r²SCAN gives NaHg2AlF8 (space group C2/m) an electron effective mass at 20° from the normal to the ab plane of 0.52 m_0, an electron effective mass along the b axis of 0.61 m_0 and an electron effective mass along a direction 20° from [100] of 0.67 m_0.
r²SCAN gives KNd(SO4)2 (space group P-1) an electron effective mass along a direction 3° from [10−1] of 2.0 m_0 and an electron effective mass along a direction 23° from [101] of 16 m_0.
r2SCAN+rVV10 predicts that monoclinic RbK2InCl4 (space group P2/m) has an electron effective mass along the b axis of 0.55 m_0, an electron effective mass at 2° from the normal to the ab plane of 0.75 m_0 and an electron effective mass along a direction 2° from [100] of 1.1 m_0.
r²SCAN predicts that monoclinic SrB2O2(OH)4 (space group C2/c) has an electron effective mass along a direction 15° from [100] of 0.53 m_0, an electron effective mass along the b axis of 0.56 m_0 and an electron effective mass at 15° from the normal to the ab plane of 0.59 m_0.
r²SCAN predicts that monoclinic Tl5NpO6 (space group C2/m) has an electron effective mass at 13° from the normal to the ab plane of 46 m_0.
r2SCAN+rVV10 gives triclinic MgIn2Se4 (space group P-1) an electron effective mass m* along a direction tilted 5° from the reciprocal axis b* of 0.16 m_0 and an effective electron mass m*e (⊥ to that direction) of 0.17 m_0.
r2SCAN+U gives NaZnFe2(PO4)3 (space group P212121) an electron m* (∥ a) of 25 m_0.
r2SCAN+U+rVV10 predicts that monoclinic CrSn3Br2Cl6 (space group C2/m) has an electron effective mass along the b axis of 1.1 m_0, an electron effective mass at 16° from the c axis of 1.6 m_0 and an electron effective mass at 16° from the normal to the bc plane of 3.5 m_0.
r²SCAN predicts that triclinic Sr6Sb2O11 (space group P1) has an electron effective mass along a direction 5° from [1−10] of 0.45 m_0, an electron effective mass along a direction 7° from [110] of 0.49 m_0 and an electron effective mass at 4° from the normal to the ab plane of 0.57 m_0.
r²SCAN gives orthorhombic RbKF3 (space group Imma) an electron m* (∥ c) of 2.1 m_0 and an electron m* (∥ a) of 31 m_0.
r2SCAN+rVV10 gives tetragonal CsMgSb (space group P4/nmm) an in-plane electron effective mass m*ab of 0.25 m_0 and an electron m* (∥ c) of 1.1 m_0.
r2SCAN+rVV10 predicts that orthorhombic Cs2PdBi2 (space group Cmcm) has an electron m* (∥ a) of 0.11 m_0, an electron m* (∥ c) of 0.73 m_0 and an electron effective mass along the b axis of 4.3 m_0.
r2SCAN+rVV10 predicts that Y2HgI6 (space group P-31m) has an in-plane electron effective mass m*ab of 1.1 m_0 and an electron m* (∥ c) of 1.3 m_0.
r2SCAN+rVV10 gives Tl2Hg3S4 (space group C2/c) an effective mass of electrons in the [101] direction of 0.30 m_0, an electron effective mass along a direction 8° from [10−1] of 0.37 m_0 and an electron effective mass along the b axis of 0.43 m_0.
r²SCAN gives Ge2ON2 (space group Cmc21) an electron m* (∥ c) of 0.29 m_0, an electron effective mass along the b axis of 0.35 m_0 and an electron m* (∥ a) of 0.36 m_0.
r2SCAN+rVV10 gives orthorhombic CuHgSCl (space group Pmma) an electron m* (∥ a) of 0.30 m_0, an electron m* (∥ c) of 0.35 m_0 and an electron effective mass along the b axis of 0.65 m_0.
r2SCAN+rVV10 predicts that CsRbMoS4 (space group P21/m) has an electron effective mass along the b axis of 1.3 m_0, an electron effective mass at 3° from the c axis of 4.6 m_0 and an electron effective mass at 3° from the normal to the bc plane of 9.5 m_0.
r²SCAN predicts that orthorhombic BiP5O14 (space group Pnma) has an electron m* (∥ c) of 1.4 m_0, an electron effective mass along the b axis of 6.2 m_0 and an electron m* (∥ a) of 7.8 m_0.
r2SCAN+U gives monoclinic BaWF6 (space group C2/m) an electron effective mass along the b axis of 20 m_0.
r²SCAN predicts that orthorhombic Ba2BiScO5 (space group Cmc21) has an electron m* (∥ a) of 0.42 m_0, an electron effective mass along the b axis of 2.8 m_0 and an electron m* (∥ c) of 4.0 m_0.
r²SCAN predicts that monoclinic SrHfSi2O7 (space group C2) has an electron effective mass along a direction 14° from [100] of 0.50 m_0, an electron effective mass along the b axis of 0.58 m_0 and an electron effective mass at 14° from the normal to the ab plane of 0.61 m_0.
r²SCAN gives monoclinic Rb3La2NdO6 (space group C2/m) an electron effective mass at 3° from the normal to the ab plane of 0.63 m_0 and an effective electron mass m*e (⊥ to that direction) of 0.70 m_0.
r2SCAN+U predicts that BiNi2InO6 (space group R3) has an in-plane electron effective mass m*ab of 0.32 m_0 and an electron m* (∥ c) of 0.33 m_0.
r²SCAN gives triclinic Na2GeOsO6 (space group P1) an electron effective mass m* along a direction tilted 16° from the reciprocal axis b* of 1.9 m_0 and an electron effective mass along a direction 7° from [100] of 6.8 m_0.